DFT results

## orthorhombic CaHfO3 (Pnma), start: r²SCAN
GW (G0W0 from r²SCAN) results
theoretical E$_{g}$: 6.92 eV

## BeLi$_{2}$GeSe$_{4}$ (Pmn2$_{1}$)
HSE06 hybrid DFT results
theoretical E$_{g}$: 2.05 eV

## Al$_{5}$Ga$_{3}$N$_{8}$ (I$\bar{4}$3m)
HSE06 hybrid DFT results
theoretical E$_{g}$: 4.49 eV

## ThPr$_{2}$S$_{5}$ (Pnma)
HSE06 hybrid DFT results
remark: 4f levels left out
theoretical E$_{g}$: 2.19 eV

## Ga$_{10}$Zn$_{5}$Se$_{12}$S$_{8}$ (I$\bar{4}$)
r²SCAN+rVV10 results
theoretical E$_{g}$: 1.93 eV

## SnIn$_{2}$ZnN$_{4}$ (Pmn2$_{1}$)
HSE06 hybrid DFT results
theoretical E$_{g}$: 1.02 eV

## MgP2 (Pna21)
GW (G0W0 from r²SCAN) results
theoretical E$_{g}$: 2.30 eV

## Cu$_{3}$PSe$_{3}$S (Pmn2$_{1}$)
HSE06 hybrid DFT results
theoretical E$_{g}$: 1.38 eV

## GaCd$_{6}$Mg$_{24}$CuS$_{32}$ (P$\bar{4}$3m)
r²SCANh results
theoretical E$_{g}$: 2.15 eV

## Nb$_{2}$MgO$_{4}$ (Pnnm)
DD-RSH-CAM with spin-orbit coupling results
theoretical E$_{g}$: 2.32 eV

## Hf$_{7}$NiO$_{16}$ (C2/c)
HSE06 hybrid DFT results
theoretical E$_{g}$: 2.68 eV

## Zn2P2Se6 (C2/m)
HSE06 hybrid DFT results
theoretical E$_{g}$: 2.11 eV

## Ca$_{2}$PtO$_{2}$H$_{2}$S$_{2}$ (C2/m)
HSE06 hybrid DFT results
theoretical E$_{g}$: 1.70 eV

## Ta$_{3}$Sn$_{2}$HS$_{6}$ (P6$_{3}$/mcm)
HSE06 hybrid DFT results
theoretical E$_{g}$: 0.00 eV

## CdS$_{2}$ (Pbca)
HSE06 hybrid DFT results
theoretical E$_{g}$: 2.07 eV

## CrY$_{8}$Sr$_{3}$F$_{32}$ (P1)
r²SCAN0 results
theoretical E$_{g}$: 5.83 eV